First-principles data

Task: estimate the r²SCAN result for the (113) surface of Pd5Au4Sn (P-4m2).
Answer: surface energy σ 1.28 J m-2

Task: estimate the r²SCAN result for TiO$_2$ (Cmcm, No. 63).
Answer: formation enthalpy -3.32 eV atom⁻¹
In the lab, TiO2 (phase not stated) shows a formation enthalpy of -944 kJ/mol (298 K).

Task: estimate the r²SCAN with spin-orbit coupling result for La$_3$Cu$_3$Bi$_4$ (I$\bar{4}$3d, No. 220).
Answer: r²SCAN spin-splitting energy ΔE at the VBM 2 meV, spin splitting at the bottom of the conduction band with the r2SCAN meta-GGA 5 meV and r2SCAN VBM valley splitting 0.000 meV

Task: estimate the r²SCAN+rVV10 result for Ag$_2$MoO$_4$ (Pnnm, No. 58).
Answer: total magnetic moment per atom 0.00 μ_B/atom

Q: What does r²SCAN give for Cs$_2$NdYTe$_4$ (P2/m, No. 10)?
A: The bulk modulus B$_0$ is 28 GPa.

Task: estimate the HSE06 result for SrMgB$_2$O$_5$ (C2/c, No. 15).
Answer: theoretical smallest valence-to-conduction band separation at the same k-point 7.06 eV

Q: What does r²SCAN give for ScGaTe$_3$ (Cmc2$_1$, No. 36)?
A: The theoretical smallest valence-to-conduction band separation at the same k-point is 0.59 eV.

Task: estimate the r²SCAN+rVV10 result for the (101) surface of Cd3SnTe5 (P1) (remark: may be polar).
Answer: surface energy σ 0.48 J m-2

Q: What does r²SCAN give for ScMgHf14C8N8 (Pm)?
A: The theoretical band gap is 0.00 eV.

Q: What does r²SCAN+rVV10 give for the (110) surface of Li$_2$Mg$_3$F$_8$ (P4$_3$2$_1$2, No. 96)?
A: The surface energy σ is 0.27 J m-2.

Task: estimate the HSE06 result for La$_7$Mn$_7$TaO$_{24}$ (R3, No. 146) (remark: the magnetic order is undecided).
Answer: largest atomic magnetic moment 3.30 μ_B and saturation magnetization 0.66 T

Q: What does r²SCAN give for Ac$_6$MoO$_{12}$ (R$\bar{3}$, No. 148)?
A: The bulk modulus B$_0$ is 117 GPa.

Q: What does r²SCAN+rVV10 give for the (010) surface of Cs4Bi2O5 (Cmcm)?
A: The surface energy σ is 0.23 J m-2.

Task: estimate the HSEsol result for Li2AgAuO2 (Fmmm).
Answer: theoretical smallest valence-to-conduction band separation at the same k-point 2.94 eV, volumetric mass density 7.50 g/cm³ and E$_{compound}$ − E$_{competing}$ phases 84 meV per atom

Q: What does r²SCAN give for the (100) surface of Li$_2$Pt$_3$Cu$_2$ (Ibam, No. 72)?
A: The work function is 3.77 eV.

Task: estimate the r²SCAN result for BiAsO$_4$ (I4$_1$/amd, No. 141).
Answer: theoretical band gap 4.05 eV